Simulation summary

Crystal	Space group	System	Theory	Remark	Result
wurtzite Al0.75Sc0.25N with B on 8.33% of the cation sites	-	stress-free, one quasi-random Al32Sc12B4N48 cell, uniform polarization reversal through the layered hexagonal structure	DFT (LDA)	-	spontaneous polarization Ps (half the switched charge along c) 122.4 μC/cm2
monoclinic NbRh	No. 10	r2SCAN-optimized geometry with lattice parameters b < a < c	PBEsol + Boltzmann transport with a constant mean free path	the same calculation in r2SCAN missed its lab check; the lattice has imaginary phonons at 295 K in one or more functionals	single-band carrier concentration at 295 K from the absolute value of the mean RH 10.9 ×10²² cm⁻³; Hall mobility at 295 K divided by the mean free path in nm 0.739 cm2/V·s
amorphous SiO2 with 4.1 OH/nm²	-	trichloro(cyclopentadienyl)hafnium adsorbed on a full inhibitor layer of acetic acid (bound by AcOH + OH* → C2H3O2* + H2O; 3.4 per nm²), less one molecule per cell,, 1.45 nm² surface unit cell, gas-phase pressure of 10 Pa	transition-state theory on r²SCAN+rVV10	not checked against measurements; one patch of a glass that a learned potential made; the slab has a lower form; with estimated vibrations	lg θeq for molecular adsorption at 250 °C, with no reactions considered -5.1
insertion reaction SiH2Cl2 + SiH2 → SiH3SiHCl2 in the gas phase	-	-	PW6B95-D3(BJ)//ωB97X-D3(BJ)	-	reaction enthalpy ΔHr (298 K) -232.6 kJ/mol